Calculated properties

Task: estimate the rVV10 result for the $\mathrm{Bi_{Sb}}$ defect (site 2 of 2) in hexagonal GeSb$_{4}$Te$_{7}$ (P$\bar{3}$m1, No. 164) (site fraction 1/16).
Answer: a 4.382 Å, c lattice constant 23.97 Å, average distance from the dopant site to its 6 nearest neighbors 3.193 Å and relative change in volume per atom 0.281 %